First-principles data

- TbZnB5O10 [P21/c]: r²SCAN shifted to the HSE06 gap zero-frequency electronic refractive index 1.74, ε$_{inf}$ 3.01, refractive index at 589 nm 1.75, long-wavelength birefringence 0.031, 589 nm birefringence 0.033, Abbe coefficient 79
- RbTaSBr4 [C2]: r²SCAN+rVV10 shifted to the HSE06 gap zero-frequency electronic refractive index 2.12, ε$_{inf}$ 4.50, refractive index at 589 nm 2.24, long-wavelength birefringence 0.126, 589 nm birefringence 0.151, Abbe coefficient 11
- MgScRhO$_{4}$ [Imma]: r²SCAN shifted to the HSE06 gap zero-frequency electronic refractive index 2.11, ε$_{inf}$ 4.44, refractive index at 589 nm 2.17, long-wavelength birefringence 0.081, 589 nm birefringence 0.095, Abbe coefficient 23
- Ba$_{3}$Sc(CO$_{3}$)F$_{7}$ [Cmcm]: r²SCAN shifted to the HSE06 gap zero-frequency electronic refractive index 1.58, ε$_{inf}$ 2.49, refractive index at 589 nm 1.59, long-wavelength birefringence 0.075, 589 nm birefringence 0.079, Abbe coefficient 78
- Gd$_{4}$O$_{4}$(BO$_{3}$)Cl [P2$_{1}$/c]: r²SCAN shifted to the HSE06 gap zero-frequency electronic refractive index 1.89, ε$_{inf}$ 3.56, refractive index at 589 nm 1.91, long-wavelength birefringence 0.040, 589 nm birefringence 0.042, Abbe coefficient 53
- C$_{6}$H$_{10}$Cl$_{2}$N$_{2}$O [P$\bar{1}$]: r²SCAN+rVV10 shifted to the HSE06 gap zero-frequency electronic refractive index 1.76, ε$_{inf}$ 3.08, refractive index at 589 nm 1.79, long-wavelength birefringence 0.260, 589 nm birefringence 0.291, Abbe coefficient 28
- (CO$_{2}$)(Cl$_{2}$) [C2/m]: r²SCAN+rVV10 shifted to the HSE06 gap zero-frequency electronic refractive index 1.60, ε$_{inf}$ 2.56, refractive index at 589 nm 1.62, long-wavelength birefringence 0.413, 589 nm birefringence 0.430, Abbe coefficient 54
- Na$_{3}$TlPa$_{2}$Te$_{6}$ [C2/m]: r²SCAN+rVV10 shifted to the HSE06 gap zero-frequency electronic refractive index 2.68, ε$_{inf}$ 7.17, refractive index at 589 nm 2.99, long-wavelength birefringence 0.270, 589 nm birefringence 0.452, direct absorption onset at α = 1 μm⁻¹ 1.61 eV
- Rb$_{2}$CaI$_{2}$Br$_{2}$ [I4/mmm]: r²SCAN+rVV10 shifted to the HSE06 gap zero-frequency electronic refractive index 1.75, ε$_{inf}$ 3.06, refractive index at 589 nm 1.79, long-wavelength birefringence 0.023, 589 nm birefringence 0.027, Abbe coefficient 28
- Tl$_{2}$Hg$_{2}$NiCl$_{8}$ [P$\bar{1}$]: r²SCAN+U+rVV10 shifted to the HSE06 gap zero-frequency electronic refractive index 2.00, ε$_{inf}$ 4.00, refractive index at 589 nm 2.06, long-wavelength birefringence 0.187, 589 nm birefringence 0.207, Abbe coefficient 24
- C4H3Cl2NS [P21/c]: r²SCAN+rVV10 shifted to the HSE06 gap zero-frequency electronic refractive index 1.83, ε$_{inf}$ 3.34, refractive index at 589 nm 1.88, long-wavelength birefringence 0.372, 589 nm birefringence 0.426, Abbe coefficient 24
- Ca$_{8}$N$_{4}$Se [F$\bar{4}$3m]: r²SCAN shifted to the HSE06 gap zero-frequency electronic refractive index 2.70, ε$_{inf}$ 7.28, refractive index at 589 nm 1.21, direct absorption onset at α = 1 μm⁻¹ 1.29 eV, calculated absorption edge offset above E$_{g}$ 0.00 eV, direct absorption onset at α = 10 μm⁻¹ 1.34 eV
- Sr2ZrTiO6 [Fm-3m]: r²SCAN shifted to the HSE06 gap zero-frequency electronic refractive index 2.08, ε$_{inf}$ 4.34, refractive index at 589 nm 2.14, Abbe coefficient 27, direct absorption onset at α = 1 μm⁻¹ 4.38 eV, calculated absorption edge offset above E$_{g}$ 0.39 eV
- Cl<sub>4</sub>HIr [C2/c, No. 15]: r²SCAN+rVV10 shifted to the HSE06 gap zero-frequency electronic refractive index 1.96, ε$_{inf}$ 3.86, refractive index at 589 nm 2.02, long-wavelength birefringence 0.141, 589 nm birefringence 0.163, Abbe coefficient 20
- CsAcGeS4 [P21/m]: r²SCAN+rVV10 shifted to the HSE06 gap zero-frequency electronic refractive index 2.14, ε$_{inf}$ 4.57, refractive index at 589 nm 2.21, long-wavelength birefringence 0.065, 589 nm birefringence 0.078, Abbe coefficient 21
- K2CaMgBi2 [P-4m2]: r²SCAN+rVV10 shifted to the HSE06 gap zero-frequency electronic refractive index 2.83, ε$_{inf}$ 8.01, refractive index at 589 nm 3.46, long-wavelength birefringence 0.064, 589 nm birefringence 0.069, direct absorption onset at α = 1 μm⁻¹ 1.27 eV